First-principles data

r2SCAN+rVV10 predicts that monoclinic C7H4AgBrO3 (space group P21/c) has an average Bader charge of Ag of 0.66 e, an average Bader charge of H of 0.23 e, an average Bader charge of C of 0.31 e, an average Bader charge of O of -1.22 e and an average Bader charge of Br of -0.08 e.